r²SCAN predicts that AlCr4S8 in F-43m has a CIELAB lightness L* of 63, a CIE a* of -3, a b* value of 0.00 and a chroma (C*ab) of 3.
r²SCAN predicts that BaLaInO4 in Pca21 has a band-gap shift per unit pressure of 43.5 meV/GPa, a theoretical band gap volume deformation potential of -4.78 eV, a theoretical volume deformation potential of the minimum direct band gap of -4.78 eV and a bulk modulus of 110 GPa.
r²SCAN predicts that Ba4Pd3Si in Pmm2 has an E_form of -0.55 eV atom⁻¹.
r2SCAN+rVV10 gives LiTlSnS2 in C2/m a ⟨V_Bader⟩(Li) of 3.2 Å³, a ⟨V_Bader⟩(Tl) of 30.9 Å³, a ⟨V_Bader⟩(Sn) of 25.5 Å³ and a ⟨V_Bader⟩(S) of 31.3 Å³.